| Crystal | System | Method | Remark | Fermi level above the 4H-SiC VBM at which charge states +2 and +1 have equal formation energy [eV] | E_CBM − ε(+2/+1) in 4H-SiC [eV] | (+2/+1) charge transition level above the VBM of amorphous SiO2 [eV] | Trap level (+2/+1) below E_C of a-SiO2 [eV] | Fermi level above the 4H-SiC VBM at which charge states +1 and 0 have equal formation energy [eV] | E_CBM − ε(+1/0) in 4H-SiC [eV] |
|---|---|---|---|---|---|---|---|---|---|
| interstitial C near the interface of nitrided SiO2 on the polar faces of 4H-SiC | 5.5 Å into the amorphous SiO2 from interface 1, the Si face, (0001), of 4H-SiC against nitrided SiO2, bonded to 1 O + 1 Si at charge +2, bonded to 1 O + 2 Si at charge -1 | HSE06 hybrid DFT | one site in one model; a metastable level; includes a wider rearrangement of the stack; this method missed its lab check | 0.86 | 2.27 | 3.37 | 4.10 | 0.14 | 3.00 |